formula; system; theory; remark; result
Si(110) with H termination away from the reaction site; reaction AsH3(g) → AsH2* + H* (dissociative adsorption) at two bonded surface atoms (bare Ge and bare Ge), 1.25 nm² cell; transition-state theory on HSE06-D3(BJ)//r²SCAN+rVV10 with a ωB97M-V cluster correction; r2SCAN+rVV10 missed its lab check on barriers; "log10 of the rate constant of crossing the barrier in s⁻¹ (from the adsorbed state, 800 °C) 8.6; log10 of the rate constant of crossing the barrier in s⁻¹ (from the adsorbed state, 1000 °C) 9.2"
hydroxylated α-cristobalite SiO2(101) with 4.9 single silanols per nm²; "reaction O-Hf(OEt)3* → O-HfH(OEt)2* + MeCH=O (β-hydride elimination; following O-H* + Hf(OEt)4 → O-Hf(OEt)3* + EtOH; the grafted Hf is bonded to one O and one OH of the surface), 1.63 nm² cell"; transition-state theory on r²SCAN+rVV10; "not checked against measurements; the products lie above the transition state; the saddle may be that of another motion"; "log10 of the rate constant of crossing the barrier in s⁻¹ (100 °C) -12.6; log10 of the rate constant of crossing the barrier in s⁻¹ (200 °C) -7.3; log10 of the rate constant of crossing the barrier in s⁻¹ (300 °C) -3.8; log10 of the rate constant of crossing the barrier in s⁻¹ (400 °C) -1.3"
slab of Si(111) whose top-layer atoms are each capped with one H; etch step (*Si)3Si(OH) + H2O(g) + H2O(g) → (*Si)2Si(OH)2 + *SiH + H2O(g) (H2O breaking the Si-Si back bond, with a second H2O as the proton's relay), 1.15 nm² cell; transition-state theory on r²SCAN+rVV10; this method missed its lab check on barriers; "log10 of the rate constant of crossing the barrier in s⁻¹ (from the adsorbed state, 25 °C) -27.7; log10 of the rate constant of crossing the barrier in s⁻¹ (from the adsorbed state, 250 °C) -11.4; log10 of the rate constant of crossing the barrier in s⁻¹ (from the adsorbed state, 600 °C) -2.7"
clean Ge(001)-(2×1) apart from the reaction site; "reaction SiH2Cl* → SiH2* + Cl* (decomposition of an adsorbed fragment; the group's Cl moves to a surface Ge atom that is bonded to its site, and its Si atom bonds to a surface Ge atom that is bonded to its site) at neighbouring atoms of two dimers in one row (Ge-SiH2Cl and Ge-Cl), 2.56 nm² cell"; transition-state theory on HSE06-D3(BJ)//r²SCAN+rVV10; r2SCAN+rVV10 missed its lab check on barriers; "log10 of the rate constant of crossing the barrier in s⁻¹ (300 °C) 6.5; log10 of the rate constant of crossing the barrier in s⁻¹ (400 °C) 7.3; log10 of the rate constant of crossing the barrier in s⁻¹ (500 °C) 8.0"
H-passivated 4H-SiC(000-1) surface with bilayer steps; reaction H* + H* → H2(g) (recombinative desorption) at an atom of a step's edge and a top atom bonded to it (Si-H and C-H), 2.62 nm² cell; transition-state theory on r²SCAN+rVV10; this method missed its lab check on barriers; "log10 of the rate constant of crossing the barrier in s⁻¹ (1100 °C) 1.5; log10 of the rate constant of crossing the barrier in s⁻¹ (1350 °C) 3.4; log10 of the rate constant of crossing the barrier in s⁻¹ (1600 °C) 4.8"
clean InAs (110) facet; reaction Sn (adatom) + In (top layer) → Sn (top layer) + In (adatom) (an adatom's exchange into the top layer), 1.57 nm² cell; transition-state theory on HSE06-D3(BJ)//r²SCAN+rVV10; not checked against measurements; "log10 of the rate constant of crossing the barrier in s⁻¹ (400 °C) 6.1; log10 of the rate constant of crossing the barrier in s⁻¹ (550 °C) 7.3; log10 of the rate constant of crossing the barrier in s⁻¹ (700 °C) 8.0"
hydroxylated β-Ga2O3(010) with 5.8 terminal and 5.8 bridging OH/nm²; "reaction O-H* + InMe2(dmp) → O-InMe(dmp)* + CH4 (first ligand exchange; dmp = 3-dimethylaminopropyl), 1.37 nm² cell"; transition-state theory on r²SCAN+rVV10; "this method missed its lab check on barriers; a higher saddle may lie on the way; a lower path may exist"; "log10 of the rate constant of crossing the barrier in s⁻¹ (from the adsorbed state, 100 °C) 3.7; log10 of the rate constant of crossing the barrier in s⁻¹ (from the adsorbed state, 200 °C) 5.5; log10 of the rate constant of crossing the barrier in s⁻¹ (from the adsorbed state, 300 °C) 6.6; log10 of the rate constant of crossing the barrier in s⁻¹ (from the adsorbed state, 400 °C) 7.4"
adsorbate-free Ir(111); "reaction OH* → O* + H* (ligand's decomposition on a metal; following H2O → OH* + H), 1.02 nm² cell"; transition-state theory on rev-vdW-DF2//r²SCAN+rVV10; -; "log10 of the rate constant of crossing the barrier in s⁻¹ (100 °C) 2.7; log10 of the rate constant of crossing the barrier in s⁻¹ (200 °C) 4.9; log10 of the rate constant of crossing the barrier in s⁻¹ (300 °C) 6.3; log10 of the rate constant of crossing the barrier in s⁻¹ (400 °C) 7.3"
β-Si3N4(0001) with 6.0 surface NH2 and 6.0 surface NH species per square nanometre; "reaction Hf-N-H* + AlCl3 → Hf-N-AlCl2* + HCl (next cycle's ligand exchange; following N-H* + HfCl4 → N-HfCl3* + HCl and then N-HfCl3* + NH3 → N-HfCl2(NH2)* + HCl and then N-HfCl2(NH2)* + NH3 → N-HfCl(NH2)2* + HCl and then N-HfCl(NH2)2* + NH3 → N-Hf(NH2)3* + HCl; the grafted Hf is bonded to one N and two NH2 of the surface), 1.50 nm² cell"; transition-state theory on RPBE//r²SCAN+rVV10; "r2SCAN+rVV10 missed its lab check on barriers; the products lie above the transition state; the saddle may be that of another motion"; "log10 of the rate constant of crossing the barrier in s⁻¹ (from the adsorbed state, 100 °C) 2.0; log10 of the rate constant of crossing the barrier in s⁻¹ (from the adsorbed state, 200 °C) 4.4; log10 of the rate constant of crossing the barrier in s⁻¹ (from the adsorbed state, 300 °C) 6.0; log10 of the rate constant of crossing the barrier in s⁻¹ (from the adsorbed state, 400 °C) 7.1"